Calculated properties

compound & case & theory & remark & result \\
\hline
atomic Sc adsorbed on Al/Sc-terminated Al3Sc(111) precovered with 13.8 Al per nm² & cell cross-section 1.16 nm^2 & rev-vdW-DF2 & - & net Bader charge on the adsorbate 0.90 e; work function change on adsorption -0.79 eV; highest harmonic wavenumber of the adsorbate 212 cm-1 \\
adsorbed TiF4 on clean RuAl(110) & adsorbed without dissociation, 1.00/nm² & r2SCAN+rVV10 & - & net Bader charge on the adsorbate -1.01 e; work function change on adsorption 0.57 eV \\
Si(CH3)2(N(C(CH3)(NCH3))(CH3)) on Ru(0001) & - & rev-vdW-DF2 & - & net Bader charge on the adsorbate -0.16 e; work function change on adsorption (one adsorbate per 1.02 nm²) -1.41 eV; highest harmonic wavenumber of the adsorbate 3060 cm-1 \\
Hf(OiPr)4 adsorbed on β-Si3N4(0001) with 6.0 F and 6.0 NH per nm² & adsorbed without dissociation, 0.67/nm² & r2SCAN+rVV10 & - & net Bader charge on the adsorbate 0.04 e; vacuum level shift on adsorption -0.56 eV \\
hexafluorobutadiene adsorbed on α-cristobalite SiO2(101) with 4.9 single silanols per nm² & coverage 0.61 per nm², intact & r2SCAN+rVV10 & - & net Bader charge on the adsorbate -0.02 e; vacuum level shift on adsorption -0.10 eV \\
Al(Me-amd) adsorbed on Al-terminated θ-CuAl2(001) & Me-amd: N,N'-dimethylacetamidinate & rev-vdW-DF2 & - & net Bader charge on the adsorbate -1.93 e; work function change on adsorption (one adsorbate per 1.46 nm²) -0.44 eV; highest harmonic wavenumber of the adsorbate 3002 cm-1 \\
Ti(C6H6)(NH3) adsorbed on N/Ti-terminated TiN(100) & - & rev-vdW-DF2 & - & net Bader charge on the adsorbate 0.26 e; work function change on adsorption (one adsorbate per 1.07 nm²) -0.13 eV; highest harmonic wavenumber of the adsorbate 3424 cm-1 \\
RuO4 on H-terminated Si(111), all top-layer Si dangling bonds capped by H & adsorbed without dissociation, 0.87/nm² & r2SCAN+rVV10 & at best metastable, as a reacted form is lower in r2SCAN+rVV10; a bond of the surface opens; some Bader basins are ill defined & net Bader charge on the adsorbate -1.71 e \\